Computed values

Formula; Space group; Case; Functional; Result
Al2PSb; R3m; -1.2% biaxial strain in the (0001) plane; DFT-LDA; "strain energy 3.385 meV atom⁻¹; average in-plane stress (tensile positive) -1.827 GPa"
PdAg; P-6m2; -; GGA-PBEsol; "phonon-limited in-plane resistivity ρ_ab at 300 K 3.507 micro-ohm cm; e-ph resistivity at 300 K (I ∥ c) 3.044 micro-ohm cm; λ_ep 0.143; electronic mean free path ℓ at 300 K 31.54 nm"
In5AlSb4As2; P3m1; -; r²SCAN; formation energy per atom -0.25 eV atom⁻¹
CaCu3; R-3m; -; GGA-PBEsol; calculated bandgap energy 0.00 eV